* Cu(110) surface carrying 8.4 adsorbed sulfur atoms per nm², with no termination before adsorption, removal of one surface atom as Cu(g), 0.72 nm² cell: RPBE//r²SCAN+rVV10 (remark: not checked against measurements; a rebuilt layer, which a real surface needn't reach; an upper bound) removal energy (at the easiest site found, with any ligands taken from the surface) 3.10 eV
* HCl-dosed-and-adsorbed Si(100)(2×1)-H (one H atop each dimer atom, 1.7 HCl taken up per nm²), removal of one surface atom as SiH2(g), 1.18 nm² cell: rev-vdW-DF2//r²SCAN+rVV10 (remark: not checked against measurements; a rebuilt layer, which a real surface needn't reach; an upper bound) removal energy (at the easiest site found, with any ligands taken from the surface) 4.34 eV
* initially bare Si0.5Ge0.5(100), with buckled dimers (p(2×2)), after adsorbing 3.3 F per nm², removal of one surface atom as SiF(g), 1.23 nm² cell: rev-vdW-DF2//r²SCAN+rVV10 (remark: not checked against measurements; an upper bound; one random arrangement of the alloy) removal energy (at the easiest site found, with any ligands taken from the surface) 4.16 eV
* hydroxylated monoclinic HfO2(001), with 7.6 bridging OH per nm², after adsorbing 5.7 HF per nm², removal of one surface atom as HfF4(g), 1.05 nm² cell: RPBE//r²SCAN+rVV10 (remark: not checked against measurements; a rebuilt layer, which a real surface needn't reach; an upper bound) removal energy (at the easiest site found, with any ligands taken from the surface) 2.92 eV
* Al(111) surface carrying 3.6 adsorbed nitrogen atoms per nm², with no termination before adsorption, removal of one surface atom as Al(g), 0.83 nm² cell: RPBE//r²SCAN+rVV10 (remark: not checked against measurements; a rebuilt layer, which a real surface needn't reach; an upper bound) removal energy (at the easiest site found, with any ligands taken from the surface) 4.09 eV